DFT results

BaCa₄Te₅ (No. 12) by r2SCAN meta-GGA → V/N 34.7 Å³/atom
CdScAlSe₃Te (No. 1) by evGW0@r²SCAN → calculated minimum direct band gap 3.394 eV
CdLa2SiO6 (R-3) by SevenNet-l3i5 (machine-learned potential) → V/N 12.8 Å³/atom
Ga₅P₂As₂Sb (No. 160) by vdW-DF3-opt1 (remark: doubtful: it includes the strain energy of another functional's geometry) → formation energy -0.27 eV per atom
Si3Sn (C2/m) by r2SCAN meta-GGA → V/N 23.4 Å³/atom
LiYSeTe (No. 156) by r2SCAN meta-GGA → hole effective mass mh* harmonically averaged over directions 0.392 mₑ
CuAl3As2Se2 (P-4m2) by DFT (PBEsol) → hole effective mass mh* harmonically averaged over directions 0.348 mₑ, G_VRH 33.46 GPa, modulus of elasticity (Hill average) 87.01 GPa, C11 128.1 GPa, C12 34.02 GPa
rhombohedral BaTiO₃, (112̄0) biaxial strain, ε = +0.8% by DFT (PBEsol) → ε(0) 47.1 [observed: unstrained BaTiO3 (trigonal, R3m): static permittivity = 500 (173 to 203 K, approximate, below 1e8 Hz)]
GaBP2 (P3m1), -3% biaxial strain in the (0001) plane by HSE06 hybrid DFT → lowest ω_opt(Γ) (< 0 if imaginary) 70.57 cm⁻¹
Bi2Se3 (P21/m), -3% biaxial strain in the (100) plane by r²SCAN+SOC → E_strain 10.85 meV per atom, direction-averaged in-plane stress σip (positive for tension) -1.810 GPa
TaCo₂P₂ (No. 164), using the ZrCo₂P₂ cell parameters by PBEsol+DMFT → largest persistent d-electron local moment in the paramagnet 0.127 Bohr magnetons, largest instantaneous d-shell moment m_inst 1.382 Bohr magnetons, quasiparticle mass renormalization 1.239
Ca₂BN₂I (No. 166) by DFT (PBEsol) → V/N 19.6 Å³/atom
enargite-type Cu₃PS₄, (010) biaxial strain, ε∥ = -1.5%, ε⊥ = 0 by HSE06 hybrid DFT → calculated minimum direct band gap 2.511 eV
AgNi4Sn (F-43m) by DFT (PBEsol) → bulk modulus 169 GPa
Ga₂Al₂As₃Sb (No. 35), ε_[010] = +3%, uniaxial by MN15 → calculated minimum direct band gap 2.177 eV, E_strain 6.414 meV per atom, uniaxial stress (tension positive) 2.901 GPa
B2 NiMn (No. 221), +1.6% strain along [110], no Poisson relaxation by r²SCAN-L → net spin moment 2.26 Bohr magnetons per atom
D0a NbNi₃, ε_[010] = +2%, uniaxial by r2SCAN meta-GGA → lowest ω_opt(Γ) (< 0 if imaginary) 143.5 cm⁻¹
Sr₃PdAl₃Ge₂ (No. 189) by MACE-MPA-0 (machine-learned potential) → formation energy -0.51 eV per atom
PbCdSSe (No. 186) by PET-OMat-S (machine-learned potential) → V/N 33.1 Å³/atom
Sb₄Se₃ (No. 166) by r²SCAN+D3(BJ) → V/N 28.3 Å³/atom
TaTiVCu (No. 40) by WC → DOS within ~0.4 eV of EF 1.086 states/eV per atom
BeIn2SnAs2P2 (C2), at 2 GPa by DFT-LDA → V/N 22.4 Å³/atom
Ta₅Ni (No. 2) by r2SCAN meta-GGA → lattice parameter a 3.316 angstrom, unit-cell edge length b 5.390 angstrom, lattice parameter c 6.263 angstrom, mass density 15.82 g/cm³, mean distance to the closest neighbouring atom 2.761 angstrom, average distance d_avg from Ni to the 8 nearest atoms 2.760 angstrom
Ca₂AuGa₃ (No. 8), ε_[001] = -2.4%, uniaxial by r2SCAN meta-GGA → d_max from Ga to its first coordination shell 3.318 angstrom, ⟨ε⊥⟩ 0.485 %
CsKSbF₆ (No. 156), using the CsKBiF₆ cell parameters by r2SCAN meta-GGA (remark: without LO-TO splitting) → highest phonon wavenumber at q = 0 (without LO–TO splitting) 500 cm⁻¹
PF₃ (No. 40), under 2 GPa pressure by PBEsol+D3(BJ) → V/N 13.0 Å³/atom
RbK₃Ag₄Se₄ (No. 107) by DFT (PBEsol) → transverse sound velocity vt of the polycrystalline aggregate 1.637 km/s, Debye temperature (elastic) 184.5 K
GdMnCo₄ (No. 216) by LDA+U+SOC (remark: not the ground state) → DOS within ~0.2 eV of EF 1.464 states/eV per atom, maximum spin magnetic moment on a single atom 6.803 Bohr magnetons, highest atom-resolved orbital moment mL in absolute value 0.092 Bohr magnetons
HfTiO₄ (No. 26) by SCAN0 → calculated band gap 5.44 eV [observed: HfTiO4 (orthorhombic, Pbcn): optical gap = 3.42 eV (film, annealed, indirect allowed transition, XPS Hf:Ti 0.38:0.62, optical absorption)]
SrAu4P2 (R-3m) by r²SCAN+D3(BJ) → V/N 19.6 Å³/atom
LaPdSn₂Si (No. 107) by PET-MAD-S 1.6 (machine-learned potential) → lowest ω_opt(Γ) (< 0 if imaginary) 68.58 cm⁻¹
C (No. 227), [001]–[110] shear strain: +3.38% by HISS → lowest ω_opt(Γ) (< 0 if imaginary) 1388 cm⁻¹